Relaxed structures from a DFT study of Sc on Si's site at the Si core of the basal 30° Shockley partial in SiC (P63mc)

They can include metastable forms and reference structures, such as a clean host or a free molecule. Learned potentials proposed many of the starting structures, and made any amorphous part.

The defect in the dipole's cell (C448ScSi447, charge -1), relaxed in r2SCAN:
896
Lattice="19.1785 -20.1684 -0.681 18.2296 20.1684 0.7312 0 0 12.3107" pbc="T T T"
C 20.685 -0.314 0.019
Si 11.868 0.265 0.047
Si 17.143 0.311 0.035
Si 20.808 -2.201 0.139
C 15.392 -0.33 0.089
C 17.277 -17.957 0.181
Si 20.837 -17.332 0.188
C 20.89 -15.442 0.243
C 20.892 -5.357 0.245
Si 19.102 -4.73 0.231
C 19.042 -2.836 0.162
C 24.407 -2.832 0.198
Si 15.489 -2.219 0.195
Si 26.178 -2.132 0.212
C 15.556 -15.434 0.276
Si 19.114 -14.809 0.253
C 19.142 -12.914 0.286
C 24.502 -12.927 0.311
Si 15.585 -12.288 0.32
Si 20.925 -12.29 0.288
C 15.594 -10.403 0.322
C 20.932 -10.4 0.301
Si 17.369 -9.772 0.3
Si 22.713 -9.764 0.322
C 17.362 -7.879 0.284
C 22.704 -7.866 0.317
Si 15.583 -7.261 0.298
Si 20.917 -7.246 0.284
C 15.561 -5.375 0.272
Si 13.781 -4.756 0.311
Si 24.461 -4.709 0.283
C 13.74 -2.863 0.276
Si 10.249 -2.318 0.336
C 13.808 -12.902 0.36
C 10.257 -10.386 0.426
C 26.288 -10.406 0.383
Si 12.037 -9.773 0.373
Si 28.07 -9.769 0.448
C 12.033 -7.891 0.355
Si 10.253 -7.286 0.416
Si 26.284 -7.212 0.39
C 10.249 -5.413 0.42
C 26.276 -5.304 0.358
C 28.066 -7.86 0.474
Si 8.479 -4.785 0.494
C 8.487 -2.906 0.534
C 31.677 -5.359 0.593
Si 29.895 -4.716 0.553
C 29.949 -2.842 0.632
Si 5 -2.222 0.647
Si 8.668 0.248 0.59
C 3.222 -2.845 0.662
Si 31.754 -2.194 0.689
C 5.077 -0.327 0.745
Si 3.329 0.312 0.772
Si 35.434 0.321 0.826
C 31.94 -0.303 0.863
Si 30.206 0.321 0.896
C 3.428 2.203 0.868
Si 7.051 2.788 0.935
Si 33.743 2.845 0.946
C 8.848 2.115 0.987
C 30.207 2.231 1.009
C 7.091 4.685 0.993
Si 5.304 5.338 0.96
Si 7.112 7.86 1.038
Si 28.473 2.978 1.139
Si 10.698 5.297 1.121
Si 32.019 5.374 1.059
C 10.69 7.211 1.122
C 28.5 4.844 1.181
Si 26.71 5.423 1.24
C 26.709 7.304 1.234
Si 12.472 7.853 1.205
Si 28.489 7.907 1.171
C 12.465 9.752 1.214
Si 24.926 10.4 1.227
C 24.929 12.282 1.222
Si 12.474 12.92 1.245
C 24.976 2.259 1.324
C 12.497 4.683 1.258
C 23.173 4.759 1.327
Si 16.077 5.349 1.329
Si 21.4 5.374 1.346
C 16.051 7.245 1.284
C 21.38 7.267 1.311
Si 17.828 7.876 1.305
Si 23.151 7.9 1.286
C 17.818 9.765 1.292
C 23.148 9.781 1.267
Si 14.249 10.388 1.26
Si 19.597 10.399 1.292
C 14.255 12.287 1.279
C 19.604 12.293 1.298
Si 17.828 12.915 1.306
Si 23.159 12.909 1.268
C 17.855 14.804 1.335
C 23.175 14.792 1.299
Si 16.082 15.438 1.333
Si 21.411 15.431 1.334
Si 25.033 0.348 1.449
C 14.339 2.189 1.425
C 19.7 2.216 1.436
Si 12.524 2.786 1.355
Si 17.916 2.837 1.432
Si 23.215 2.867 1.378
C 17.863 4.726 1.361
C 16.138 17.333 1.391
Si 17.926 17.964 1.41
Si 19.798 0.319 1.545
C 18.015 19.859 1.487
C 18.05 -0.323 1.581
C 23.293 -0.298 1.551
Si 14.451 0.298 1.603
C 19.936 -17.959 1.713
Si 18.17 -17.329 1.73
C 16.389 -2.847 1.735
C 21.713 -2.828 1.702
Si 18.145 -2.211 1.69
Si 23.482 -2.182 1.694
C 12.661 -0.352 1.695
C 18.219 -15.439 1.786
Si 16.448 -14.806 1.815
Si 21.794 -14.815 1.792
C 16.473 -12.912 1.849
C 21.82 -12.916 1.824
Si 18.252 -12.29 1.83
Si 23.607 -12.294 1.848
C 18.26 -10.402 1.837
Si 20.039 -9.769 1.837
C 14.695 -7.879 1.846
C 20.029 -7.874 1.825
Si 18.247 -7.253 1.817
C 18.222 -5.366 1.782
C 23.572 -5.348 1.825
Si 16.44 -4.74 1.794
Si 21.776 -4.721 1.779
C 27.183 -2.739 1.825
Si 12.827 -2.235 1.808
Si 12.928 -12.27 1.91
C 12.931 -10.393 1.904
C 23.609 -10.398 1.868
Si 14.704 -9.77 1.864
Si 25.394 -9.761 1.912
C 25.386 -7.851 1.92
Si 12.914 -7.266 1.882
Si 23.594 -7.236 1.863
C 12.894 -5.379 1.867
Si 11.113 -4.759 1.943
Si 27.181 -4.661 1.906
Si 9.364 -9.774 1.974
C 9.362 -7.897 1.961
Si 7.589 -7.277 2.021
Si 28.961 -7.231 2.034
C 7.598 -5.4 2.044
C 11.066 -2.832 1.95
C 28.967 -5.335 2.053
Si 5.839 -4.75 2.103
Si 7.666 -2.259 2.115
Si 29.016 -2.165 2.13
Si 32.586 -4.726 2.154
C 5.878 -2.856 2.16
C 32.649 -2.833 2.219
Si 2.35 -2.209 2.211
C 7.829 -0.367 2.193
Si 34.442 -2.202 2.26
C 2.426 -0.314 2.289
Si 0.673 0.319 2.31
Si 6.028 0.287 2.274
C 29.152 -0.266 2.379
C 34.558 -0.308 2.361
Si 32.811 0.332 2.393
C 6.128 2.175 2.441
Si 4.346 2.82 2.425
C 32.858 2.223 2.484
Si 31.098 2.86 2.545
C 4.396 4.713 2.483
Si 9.781 2.727 2.618
C 9.791 4.645 2.624
C 31.132 4.753 2.606
Si 8.001 5.309 2.557
C 8.008 7.22 2.583
C 27.589 2.38 2.689
Si 29.379 5.438 2.69
C 29.383 7.312 2.704
Si 9.792 7.849 2.651
C 9.787 9.753 2.678
Si 11.569 10.391 2.744
Si 25.829 2.925 2.821
C 25.82 4.8 2.802
Si 13.395 5.329 2.8
Si 24.05 5.4 2.847
C 13.375 7.23 2.759
C 24.041 7.287 2.822
Si 15.154 7.865 2.81
Si 20.493 7.884 2.848
Si 25.818 7.905 2.777
C 15.144 9.758 2.806
C 20.485 9.771 2.83
C 25.815 9.78 2.758
Si 16.926 10.394 2.828
Si 22.262 10.403 2.81
C 11.569 12.296 2.769
C 16.934 12.29 2.84
C 22.268 12.292 2.81
Si 15.154 12.914 2.827
Si 20.496 12.915 2.837
C 11.607 2.135 2.896
C 22.347 2.231 2.943
C 15.189 4.713 2.869
C 20.523 4.737 2.899
Si 18.744 5.361 2.893
C 18.719 7.256 2.851
C 15.183 14.804 2.858
C 20.518 14.802 2.867
Si 18.75 15.436 2.884
C 18.799 17.33 2.94
C 25.927 -0.285 2.986
C 17.034 2.206 2.98
Si 15.238 2.824 2.953
Si 20.573 2.847 2.961
C 15.399 -0.335 3.135
C 20.681 -0.313 3.11
Si 17.146 0.31 3.095
Si 22.427 0.333 3.065
Si 27.577 0.556 3.055
C 19.042 -2.836 3.245
Si 20.807 -2.2 3.222
C 17.278 -17.956 3.261
Si 20.84 -17.333 3.264
C 20.891 -15.442 3.32
Si 19.116 -14.809 3.33
C 15.562 -5.376 3.347
C 20.891 -5.357 3.326
Si 19.101 -4.73 3.311
C 13.74 -2.867 3.333
C 24.421 -2.804 3.27
Si 15.489 -2.223 3.261
Si 26.2 -2.137 3.281
Si 11.791 0.254 3.295
C 15.558 -15.432 3.355
C 13.809 -12.902 3.437
C 19.143 -12.913 3.363
C 24.5 -12.925 3.389
Si 15.586 -12.288 3.396
Si 20.926 -12.29 3.365
C 15.594 -10.403 3.397
C 20.932 -10.399 3.378
Si 12.037 -9.774 3.45
Si 17.369 -9.772 3.377
Si 22.713 -9.765 3.401
C 12.033 -7.891 3.432
C 17.362 -7.879 3.361
C 22.703 -7.866 3.399
Si 15.583 -7.261 3.376
Si 20.917 -7.246 3.364
C 26.275 -5.304 3.44
Si 13.782 -4.758 3.384
Si 24.467 -4.699 3.36
C 10.257 -10.386 3.505
C 26.287 -10.406 3.461
Si 28.07 -9.77 3.528
Si 10.253 -7.287 3.484
Si 26.282 -7.213 3.47
C 10.248 -5.415 3.491
C 28.064 -7.862 3.554
Si 8.476 -4.791 3.583
Si 29.892 -4.701 3.615
C 8.474 -2.917 3.644
Si 10.229 -2.317 3.597
C 31.673 -5.353 3.669
C 3.224 -2.844 3.733
C 29.939 -2.802 3.672
Si 5.002 -2.222 3.716
Si 31.756 -2.193 3.754
C 5.087 -0.327 3.788
Si 3.334 0.312 3.829
Si 8.595 0.262 3.839
C 31.885 -0.296 3.893
Si 35.438 0.321 3.911
C 3.432 2.202 3.943
Si 30.142 0.348 3.957
Si 7.037 2.803 4.02
Si 33.745 2.848 4.028
Si 5.3 5.343 4.039
C 8.813 2.138 4.084
C 30.204 2.244 4.084
C 7.083 4.695 4.072
Si 32.021 5.374 4.139
Si 7.111 7.86 4.116
C 10.218 -0.507 4.159
Si 28.48 2.973 4.209
C 28.494 4.832 4.238
Si 10.7 5.297 4.195
C 10.69 7.21 4.199
C 12.502 4.688 4.33
Si 26.711 5.419 4.319
C 26.71 7.3 4.31
Si 12.473 7.852 4.282
Si 28.489 7.909 4.251
C 12.465 9.751 4.292
C 23.149 9.777 4.344
Si 14.249 10.389 4.338
Si 24.927 10.4 4.305
C 24.929 12.283 4.299
Si 12.471 12.923 4.322
Si 23.159 12.909 4.344
C 24.994 2.253 4.401
Si 12.537 2.796 4.426
C 17.861 4.725 4.44
C 23.181 4.754 4.404
Si 16.075 5.348 4.407
Si 21.405 5.372 4.424
C 16.051 7.245 4.362
C 21.383 7.265 4.388
Si 17.827 7.875 4.383
Si 23.155 7.896 4.363
C 17.818 9.765 4.37
Si 19.597 10.399 4.37
C 14.254 12.289 4.357
C 19.604 12.292 4.376
Si 17.829 12.915 4.384
C 17.856 14.804 4.414
C 23.176 14.793 4.371
Si 16.083 15.437 4.412
Si 21.412 15.431 4.409
Si 25.069 0.353 4.535
C 14.355 2.191 4.497
C 19.697 2.216 4.515
Si 17.912 2.835 4.511
Si 23.221 2.864 4.457
C 16.141 17.331 4.472
Si 17.928 17.963 4.49
C 23.336 -0.298 4.621
Si 19.789 0.32 4.628
C 18.017 19.859 4.571
C 18.033 -0.32 4.664
Si 14.535 0.297 4.665
C 19.941 -17.959 4.79
Si 18.173 -17.328 4.807
C 16.378 -2.843 4.814
C 21.725 -2.824 4.78
Si 18.139 -2.209 4.77
Si 23.498 -2.181 4.777
C 12.846 -0.367 4.752
C 18.221 -15.438 4.863
Si 16.45 -14.803 4.894
Si 21.791 -14.811 4.871
C 16.474 -12.91 4.927
C 21.818 -12.914 4.903
Si 18.253 -12.289 4.908
Si 23.606 -12.294 4.927
C 18.26 -10.401 4.915
C 23.61 -10.398 4.946
Si 14.707 -9.777 4.942
Si 20.038 -9.768 4.915
C 14.705 -7.893 4.923
C 20.028 -7.873 4.904
Si 18.245 -7.253 4.895
Si 23.596 -7.23 4.941
C 12.927 -5.418 4.944
C 18.219 -5.365 4.861
C 23.578 -5.336 4.902
Si 16.434 -4.738 4.873
Si 21.78 -4.718 4.857
C 27.205 -2.722 4.899
Si 12.872 -2.261 4.882
Si 12.925 -12.275 4.987
C 12.929 -10.395 4.981
Si 25.393 -9.76 4.991
C 9.364 -7.889 5.039
C 25.386 -7.85 4.999
Si 12.93 -7.286 4.96
Si 11.154 -4.838 5.017
Si 27.189 -4.653 4.983
C 11.166 -3.009 5.02
Si 9.365 -9.77 5.052
Si 7.588 -7.278 5.1
Si 28.964 -7.224 5.109
C 7.59 -5.405 5.124
C 28.974 -5.321 5.124
Si 5.829 -4.756 5.181
Si 32.581 -4.722 5.231
C 5.845 -2.869 5.24
Si 7.603 -2.251 5.197
Si 29.055 -2.16 5.212
C 32.637 -2.826 5.293
Si 2.359 -2.209 5.289
Si 34.435 -2.201 5.334
C 7.616 -0.358 5.293
C 2.449 -0.313 5.364
C 34.53 -0.305 5.428
Si 0.687 0.318 5.386
Si 5.931 0.303 5.365
Si 27.642 0.548 5.423
C 29.285 -0.294 5.499
Si 32.769 0.33 5.461
C 6.103 2.188 5.522
Si 4.335 2.832 5.505
C 32.851 2.221 5.558
Si 31.094 2.861 5.631
C 4.39 4.72 5.561
Si 8.003 5.31 5.634
Si 9.8 2.74 5.686
C 9.797 4.652 5.701
C 31.129 4.752 5.682
C 8.008 7.221 5.661
Si 9.793 7.848 5.729
C 27.624 2.368 5.77
Si 29.372 5.418 5.77
C 13.373 7.228 5.838
C 29.379 7.298 5.778
C 9.787 9.752 5.756
C 25.816 9.78 5.836
Si 11.569 10.392 5.821
C 11.569 12.298 5.847
C 10.244 -0.516 5.899
Si 25.854 2.915 5.909
C 15.188 4.712 5.95
C 25.829 4.791 5.878
Si 13.393 5.326 5.88
Si 24.057 5.395 5.927
C 18.721 7.255 5.928
C 24.044 7.283 5.9
Si 15.153 7.865 5.888
Si 20.495 7.884 5.925
Si 25.82 7.903 5.856
C 15.143 9.758 5.883
C 20.486 9.771 5.907
Si 16.925 10.394 5.905
Si 22.263 10.402 5.887
C 16.932 12.29 5.917
C 22.269 12.292 5.887
Si 15.153 12.915 5.905
Si 20.497 12.915 5.915
C 15.18 14.806 5.935
C 20.521 14.802 5.945
C 11.637 2.154 5.956
C 22.354 2.23 6.017
Si 15.234 2.823 6.033
Si 20.577 2.846 6.037
C 20.526 4.736 5.975
Si 18.746 5.36 5.97
Si 18.753 15.436 5.961
C 18.805 17.33 6.017
C 26.063 -0.244 6.082
Si 22.452 0.335 6.142
C 17.031 2.206 6.062
C 15.39 -0.33 6.246
C 20.699 -0.31 6.18
Si 11.868 0.265 6.203
Si 17.14 0.311 6.193
C 17.277 -17.955 6.333
Si 20.838 -17.332 6.344
C 19.047 -2.834 6.319
C 24.448 -2.786 6.347
Si 20.814 -2.198 6.298
C 15.558 -15.431 6.429
C 20.89 -15.442 6.399
Si 19.115 -14.808 6.409
C 19.143 -12.913 6.442
Si 20.926 -12.29 6.443
C 17.361 -7.879 6.44
Si 20.917 -7.244 6.441
C 15.56 -5.376 6.428
C 20.894 -5.354 6.403
Si 19.103 -4.728 6.388
Si 24.479 -4.687 6.438
C 13.739 -2.863 6.432
Si 15.488 -2.219 6.351
Si 26.241 -2.115 6.37
C 13.809 -12.902 6.514
C 24.502 -12.928 6.467
Si 15.586 -12.288 6.475
C 15.593 -10.403 6.477
C 20.932 -10.399 6.456
C 26.288 -10.405 6.539
Si 12.036 -9.775 6.529
Si 17.369 -9.772 6.455
Si 22.714 -9.763 6.478
C 12.033 -7.891 6.51
C 22.704 -7.863 6.475
Si 15.582 -7.261 6.454
Si 26.285 -7.209 6.547
C 26.282 -5.3 6.515
Si 13.781 -4.756 6.467
Si 10.249 -2.318 6.492
C 10.256 -10.387 6.58
Si 28.07 -9.768 6.604
C 28.066 -7.859 6.629
Si 10.253 -7.286 6.572
C 10.249 -5.413 6.576
Si 8.479 -4.785 6.65
C 31.674 -5.353 6.747
Si 29.893 -4.7 6.698
C 8.486 -2.906 6.689
Si 8.668 0.247 6.745
C 3.223 -2.845 6.817
C 29.941 -2.808 6.757
Si 5 -2.222 6.803
Si 31.754 -2.186 6.841
C 5.078 -0.328 6.901
Si 3.33 0.312 6.928
C 31.88 -0.293 6.985
Si 35.436 0.322 6.976
C 3.429 2.203 7.024
Si 30.118 0.349 7.055
C 8.848 2.114 7.143
Si 7.051 2.787 7.09
Si 33.744 2.849 7.102
C 7.091 4.684 7.149
Si 5.304 5.338 7.116
C 30.211 2.241 7.169
Si 32.02 5.374 7.217
Si 7.112 7.861 7.194
Si 28.475 2.926 7.301
C 28.491 4.806 7.316
Si 10.698 5.297 7.276
C 10.69 7.211 7.278
Si 28.489 7.906 7.326
C 12.497 4.683 7.414
Si 26.716 5.41 7.401
C 16.052 7.245 7.439
C 26.711 7.295 7.388
Si 12.472 7.853 7.36
Si 23.155 7.895 7.441
C 12.465 9.752 7.369
C 17.818 9.765 7.447
C 23.149 9.777 7.42
Si 14.249 10.39 7.415
Si 19.597 10.399 7.447
Si 24.927 10.399 7.383
C 14.254 12.289 7.434
C 24.929 12.281 7.377
Si 12.472 12.923 7.4
Si 23.159 12.908 7.423
C 24.999 2.261 7.475
Si 12.524 2.786 7.51
Si 23.228 2.863 7.533
C 17.863 4.726 7.516
C 23.182 4.754 7.482
Si 16.077 5.349 7.484
Si 21.406 5.371 7.501
C 21.383 7.265 7.466
Si 17.828 7.876 7.46
C 19.604 12.292 7.453
Si 17.828 12.915 7.461
C 17.855 14.804 7.49
C 23.175 14.792 7.454
Si 16.083 15.438 7.488
Si 21.411 15.431 7.489
C 16.14 17.332 7.545
Si 25.143 0.372 7.612
C 14.338 2.189 7.58
C 19.702 2.216 7.59
Si 17.917 2.837 7.587
Si 17.927 17.964 7.564
C 18.017 19.859 7.638
C 18.052 -0.321 7.736
C 23.375 -0.285 7.683
Si 19.801 0.32 7.699
Si 18.147 -2.209 7.845
Si 14.449 0.298 7.758
C 19.935 -17.959 7.868
Si 18.169 -17.329 7.884
C 18.218 -15.439 7.941
Si 21.794 -14.815 7.948
C 18.223 -5.365 7.938
Si 16.44 -4.739 7.949
Si 21.784 -4.713 7.933
C 16.39 -2.846 7.89
C 21.733 -2.818 7.854
Si 23.512 -2.169 7.852
C 12.66 -0.352 7.851
Si 16.447 -14.806 7.971
C 16.473 -12.912 8.005
C 21.82 -12.916 7.98
Si 18.252 -12.29 7.985
Si 23.607 -12.294 8.003
C 18.26 -10.402 7.993
C 23.61 -10.398 8.023
Si 14.703 -9.771 8.02
Si 20.038 -9.768 7.992
C 14.694 -7.88 8.001
C 20.029 -7.873 7.98
Si 12.913 -7.267 8.038
Si 18.247 -7.253 7.972
Si 23.598 -7.228 8.016
C 12.893 -5.379 8.022
C 23.582 -5.334 7.976
C 27.201 -2.729 7.982
Si 12.827 -2.235 7.963
Si 12.925 -12.275 8.063
C 12.929 -10.396 8.059
Si 9.364 -9.775 8.129
Si 25.394 -9.758 8.068
C 9.362 -7.898 8.116
C 25.388 -7.847 8.076
Si 11.113 -4.759 8.098
Si 27.189 -4.652 8.063
C 11.066 -2.832 8.105
Si 7.59 -7.277 8.176
Si 28.964 -7.227 8.185
C 7.598 -5.4 8.199
C 28.973 -5.329 8.2
Si 5.839 -4.75 8.258
Si 32.585 -4.722 8.308
C 5.878 -2.856 8.316
Si 7.666 -2.259 8.271
Si 29.033 -2.143 8.289
C 7.829 -0.367 8.349
C 32.646 -2.829 8.368
Si 2.35 -2.209 8.367
Si 34.44 -2.199 8.409
C 2.425 -0.314 8.443
Si 6.028 0.287 8.43
C 29.2 -0.274 8.543
C 34.555 -0.305 8.497
Si 0.672 0.319 8.463
Si 32.8 0.334 8.521
C 6.128 2.175 8.597
C 32.859 2.226 8.631
Si 4.346 2.82 8.581
C 4.396 4.713 8.639
Si 31.097 2.861 8.708
Si 8.001 5.309 8.712
C 8.008 7.221 8.738
C 27.595 2.381 8.836
Si 9.781 2.727 8.774
C 9.791 4.645 8.779
C 31.131 4.754 8.758
Si 29.372 5.421 8.839
Si 9.793 7.85 8.806
C 9.787 9.754 8.833
C 13.375 7.23 8.915
C 29.38 7.302 8.85
Si 25.819 7.901 8.933
C 25.815 9.778 8.913
Si 11.569 10.392 8.899
C 11.57 12.297 8.924
Si 25.847 2.921 8.985
C 15.19 4.713 9.024
C 25.822 4.798 8.96
Si 13.395 5.329 8.955
Si 18.746 5.36 9.047
Si 24.054 5.398 9.006
C 18.72 7.255 9.006
C 24.041 7.285 8.979
Si 15.154 7.866 8.965
Si 20.494 7.884 9.002
C 15.144 9.758 8.96
C 20.485 9.771 8.984
Si 16.926 10.394 8.983
Si 22.262 10.403 8.964
C 16.933 12.29 8.995
C 22.268 12.292 8.965
Si 15.154 12.915 8.983
Si 20.496 12.915 8.992
C 15.182 14.805 9.012
C 20.518 14.802 9.022
Si 18.75 15.436 9.039
C 11.606 2.135 9.052
C 17.034 2.206 9.134
C 22.356 2.231 9.092
Si 15.238 2.824 9.107
Si 20.578 2.846 9.114
C 20.525 4.736 9.052
C 18.798 17.33 9.095
C 20.699 -0.31 9.25
C 25.988 -0.268 9.172
Si 17.146 0.31 9.248
Si 22.455 0.335 9.205
C 15.399 -0.334 9.289
Si 27.669 0.567 9.3
C 17.276 -17.956 9.414
Si 20.839 -17.333 9.419
C 19.047 -2.834 9.397
C 24.437 -2.795 9.429
Si 15.489 -2.223 9.415
Si 20.815 -2.197 9.373
Si 26.225 -2.12 9.449
C 15.556 -15.433 9.51
C 20.89 -15.442 9.476
Si 19.115 -14.809 9.485
C 19.142 -12.914 9.519
C 24.5 -12.924 9.544
Si 20.926 -12.29 9.52
C 20.932 -10.4 9.533
Si 17.369 -9.773 9.532
C 17.361 -7.88 9.515
C 22.704 -7.865 9.549
Si 15.582 -7.261 9.531
Si 20.918 -7.244 9.517
C 15.561 -5.376 9.502
C 20.894 -5.355 9.477
Si 13.782 -4.758 9.539
Si 19.104 -4.728 9.465
Si 24.475 -4.69 9.517
C 13.74 -2.867 9.488
Si 11.791 0.254 9.451
C 13.807 -12.902 9.592
Si 15.584 -12.289 9.551
C 15.593 -10.403 9.552
C 26.288 -10.405 9.616
Si 12.037 -9.775 9.605
Si 22.713 -9.764 9.554
C 12.033 -7.892 9.588
Si 10.253 -7.287 9.64
Si 26.285 -7.207 9.626
C 10.248 -5.416 9.646
C 26.282 -5.298 9.596
C 10.257 -10.388 9.659
Si 28.07 -9.768 9.682
C 28.066 -7.858 9.707
Si 8.477 -4.791 9.738
C 31.678 -5.358 9.823
Si 29.898 -4.707 9.765
C 8.474 -2.917 9.8
C 29.952 -2.828 9.81
Si 10.229 -2.317 9.752
C 3.223 -2.844 9.888
Si 5.001 -2.222 9.872
Si 31.759 -2.177 9.908
C 5.086 -0.327 9.944
C 31.929 -0.287 10.022
Si 3.333 0.312 9.984
Si 8.595 0.262 9.995
Si 30.154 0.329 10.108
Si 35.432 0.32 10.058
C 3.431 2.202 10.098
C 8.813 2.138 10.239
C 30.21 2.241 10.242
Si 7.037 2.803 10.175
Si 33.742 2.844 10.18
C 7.083 4.695 10.228
Si 5.301 5.343 10.194
C 10.218 -0.507 10.315
Si 32.017 5.372 10.294
Si 7.111 7.861 10.271
Si 28.464 2.944 10.377
C 28.498 4.832 10.383
Si 10.7 5.297 10.351
C 10.691 7.211 10.354
Si 12.473 7.852 10.437
Si 28.488 7.903 10.403
C 12.465 9.752 10.447
C 12.502 4.688 10.485
Si 26.714 5.417 10.479
C 16.051 7.244 10.516
C 21.381 7.267 10.543
C 26.709 7.301 10.466
Si 17.827 7.875 10.538
Si 23.152 7.9 10.518
C 17.818 9.765 10.524
C 23.148 9.78 10.497
Si 14.249 10.389 10.493
Si 19.597 10.399 10.524
Si 24.927 10.4 10.459
C 14.255 12.288 10.512
C 19.604 12.293 10.531
C 24.929 12.283 10.454
Si 12.474 12.921 10.478
Si 17.828 12.915 10.539
Si 23.159 12.909 10.499
C 23.175 14.793 10.527
C 24.993 2.258 10.559
Si 12.537 2.796 10.581
Si 23.226 2.864 10.613
C 17.862 4.725 10.594
C 23.176 4.757 10.56
Si 16.076 5.348 10.562
Si 21.403 5.373 10.578
C 17.854 14.805 10.569
Si 16.082 15.439 10.566
Si 21.411 15.431 10.564
C 16.137 17.334 10.625
Si 17.925 17.964 10.644
Si 25.08 0.349 10.715
C 14.355 2.191 10.652
C 19.699 2.215 10.667
Si 17.914 2.835 10.664
C 18.013 19.859 10.723
C 18.036 -0.32 10.813
C 23.326 -0.294 10.761
Si 14.535 0.297 10.82
Si 19.794 0.319 10.773
C 19.939 -17.96 10.945
C 21.722 -2.825 10.931
Si 18.14 -2.209 10.922
Si 23.496 -2.178 10.932
C 12.846 -0.367 10.907
Si 18.171 -17.33 10.962
C 18.219 -15.439 11.019
Si 16.447 -14.806 11.048
Si 21.79 -14.811 11.026
Si 18.246 -7.253 11.049
C 18.22 -5.365 11.014
C 23.576 -5.346 11.05
Si 16.435 -4.738 11.027
Si 21.78 -4.719 11.01
C 16.379 -2.843 10.967
Si 12.873 -2.261 11.037
C 16.472 -12.911 11.082
C 21.818 -12.914 11.058
Si 12.924 -12.274 11.142
Si 18.252 -12.29 11.063
Si 23.606 -12.294 11.081
C 12.93 -10.395 11.137
C 18.26 -10.402 11.07
C 23.61 -10.398 11.101
Si 14.707 -9.777 11.097
Si 20.038 -9.769 11.069
Si 25.394 -9.76 11.145
C 14.706 -7.893 11.079
C 20.028 -7.873 11.057
Si 12.93 -7.286 11.115
Si 23.595 -7.234 11.092
C 12.927 -5.418 11.099
Si 27.191 -4.643 11.143
C 27.209 -2.706 11.067
Si 9.366 -9.771 11.206
C 9.365 -7.889 11.194
C 25.387 -7.851 11.152
Si 11.154 -4.838 11.172
C 11.166 -3.009 11.175
Si 7.588 -7.278 11.255
Si 28.964 -7.223 11.264
C 7.59 -5.405 11.279
C 28.976 -5.322 11.281
Si 5.829 -4.756 11.337
Si 32.58 -4.722 11.386
C 5.845 -2.87 11.395
C 32.635 -2.825 11.449
Si 7.603 -2.251 11.352
Si 2.357 -2.209 11.444
Si 29.119 -2.177 11.367
C 7.616 -0.358 11.449
Si 34.434 -2.2 11.49
C 2.445 -0.313 11.52
Si 0.682 0.317 11.541
Si 5.931 0.303 11.52
C 29.567 -0.433 11.635
C 34.54 -0.306 11.586
Si 32.781 0.325 11.604
C 6.103 2.188 11.677
C 32.853 2.219 11.714
Si 4.335 2.832 11.66
C 4.39 4.72 11.717
Si 9.8 2.74 11.841
Si 31.093 2.857 11.774
C 31.128 4.751 11.839
Si 8.003 5.31 11.789
C 8.008 7.221 11.816
C 27.598 2.544 11.945
C 9.797 4.652 11.856
Si 29.369 5.42 11.916
C 29.379 7.301 11.933
Si 9.793 7.849 11.884
C 9.787 9.753 11.91
Sc 27.738 0.472 12.006
C 25.802 4.822 12.038
Si 13.393 5.325 12.036
C 13.374 7.228 11.993
Si 15.154 7.864 12.043
Si 25.816 7.905 12.01
C 15.144 9.757 12.038
C 25.815 9.782 11.991
Si 11.569 10.392 11.976
Si 22.262 10.404 12.042
C 11.57 12.297 12.002
C 22.269 12.293 12.043
C 10.244 -0.516 12.054
C 11.637 2.154 12.111
Si 25.844 2.941 12.066
C 15.188 4.712 12.105
C 20.523 4.737 12.13
Si 18.745 5.361 12.125
Si 24.044 5.411 12.082
C 18.719 7.256 12.083
C 24.035 7.296 12.056
Si 20.493 7.885 12.08
C 20.486 9.772 12.062
Si 16.926 10.394 12.061
C 16.933 12.29 12.073
Si 15.153 12.915 12.06
Si 20.497 12.915 12.07
C 15.179 14.807 12.09
C 20.52 14.803 12.1
Si 18.752 15.437 12.116
C 17.033 2.206 12.216
C 22.348 2.23 12.171
Si 15.235 2.823 12.188
Si 20.574 2.847 12.191
C 18.803 17.331 12.172
C 25.821 -0.335 12.289
Si 22.434 0.331 12.288
